DFT results

With HSE12s, we obtain for Au3In2Sc2 (R-3m) a theoretical band gap of 0.00 eV.
Calculations on PPtSc (F-43m) with LAK yield a volume of 18.5 Å³ per atom.
Calculations on AuScZn2 (Fm-3m) with vdW-DF3-opt1 yield a density of states within about 0.2 eV of the Fermi level of 0.308 states/eV per atom and a mean Fermi velocity of 6.581 10⁵ m/s.
With DFT-PBEsol, we obtain for PbMg4Se5 (Imm2) (remark: doubtful) a hole mass (harmonic mean over directions) of 1.979 m_e.
With PET-OMAD-S (machine-learned potential), we obtain for PdPt4 (R-3m) a shear modulus (Hill average) of 45.01 GPa, a Young's modulus (Hill average) of 127.5 GPa, an elastic constant C11 of 337.7 GPa, an elastic constant C12 of 219.8 GPa, an elastic constant C13 of 209.3 GPa and an elastic constant C33 of 337.6 GPa.
Calculations on TaNbGe (Fmmm) (+1% uniaxial strain along [001]) with SevenNet-0 (machine-learned potential) yield a lowest optical phonon at the zone centre (negative if imaginary) of 60.96 cm⁻¹.
Calculations on EuSeSnTe (R-3m) with DFT (r2SCAN) yield a transverse speed of sound in a polycrystal of 1.992 km/s and an elastic Debye temperature of 209.4 K.
Calculations on MnPt8 (I4/mmm) with DFT (r2SCAN) yield a lattice constant a of 8.334 Å, a lattice constant c of 3.923 Å, a density of 19.70 g/cm³ and a mean distance to the nearest neighbour of 2.738 Å.
Calculations on Ge2LaMgPt (I-4m2) with hybrid DFT (HSE06) yield a density of states within about 0.2 eV of the Fermi level of 0.194 states/eV per atom.
Calculations on CuNb11 (Immm) with hybrid DFT (HSE06) yield an energy of formation of 0.05 eV per atom.
Calculations on K2NaLiSSe (Pmm2) with hybrid DFT (HSE06) (remark: doubtful: it includes the strain energy of another functional's geometry) yield an energy of mixing from K2Li2SSe and K2Na2SSe in the P4mm structure of 27.47 meV/atom.
With rVV10, we obtain for SeF4 (P21) (at 0.5 GPa) a lowest optical phonon at the zone centre (negative if imaginary) of 26.58 cm⁻¹.
Calculations on CO2 (I-4m2) with hybrid DFT (HSE06) yield a theoretical band gap of 10.04 eV.
With DFT (r2SCAN), we obtain for AlF6Ni (R-3) (remark: doubtful: two programs disagree under PBEsol) a volume of 10.9 Å³ per atom.
With DFT-PBEsol, we obtain for GaHg2LiTe4 (I-42m) a mean electron mass of 0.06 electron masses.
Calculations on ordered Ga2.5Al0.5NP2 (P3m1) with HISS yield a volume of 16.9 Å³ per atom.
Calculations on Al2GaN3 (P63mc) with DFT (r2SCAN) (remark: without LO-TO splitting) yield a top optical phonon of 865 cm⁻¹.
Calculations on AlGaInSb3 (Cm) with DFT (r2SCAN) (remark: without LO-TO splitting) yield a top optical phonon of 311 cm⁻¹.
Calculations on GeO8Pb3 (R-3) (on the lattice of Sn3GeO8) with DFT-PBEsol (remark: doubtful: the gap is so narrow that the bands may be crossed or inverted) yield a theoretical smallest direct gap of 0.356 eV.
With DFT-PBEsol, we obtain for TeY2Zn2 (P-6m2) an elastic constant C33 of 87.90 GPa, an elastic constant C44 of 51.28 GPa, a Drude plasma energy (mean over directions) of 2.652 eV, a Drude plasma energy (in the basal plane) of 2.908 eV, a resistivity times mean free path, ρλ (mean over directions) of 27.98 10⁻¹⁶ Ω m² and a resistivity times mean free path, ρλ (in the basal plane) of 24.64 10⁻¹⁶ Ω m².
Calculations on GaGe2Nb4Sb4Si (I-42m) with PET-OMat-S (machine-learned potential) yield a shear modulus (Hill average) of 72.29 GPa, a Young's modulus (Hill average) of 180.1 GPa, a highest zone-centre vibration of the computed cell of 291.7 cm⁻¹, an energy of mixing from GeNb2SiSb2 and GeNb2GaSb2 in the P-4m2 structure of -3.412 meV/atom, a Poisson's ratio (Hill average) of 0.246 and a longitudinal speed of sound in a polycrystal of 5.203 km/s.
With DFT (r2SCAN), we obtain for AsCaPSi (I212121) an energy of formation of -0.74 eV per atom.
With r²SCAN+SOC, we obtain for Br6IrLiRb2 (P-3m1) (+1.2% biaxial strain in the (11-20) plane) a theoretical smallest direct gap of 1.847 eV.
With rVV10, we obtain for NbCd3 (Pm-3m) (on the lattice of NbIr3) a density of states within about 0.2 eV of the Fermi level of 0.320 states/eV per atom and a mean Fermi velocity of 5.747 10⁵ m/s.